{"formula": "HgIn2Se2Te2", "sg": "C2", "xc": "HSE06", "mean distance between the indium site and the 4 closest atoms [Å]": 2.709}